formula; system; functional; calculated energy band gap [eV]
marcasite-type OsTe2 (010) surface; 16.0 Å thick film; HSEsol; 0.3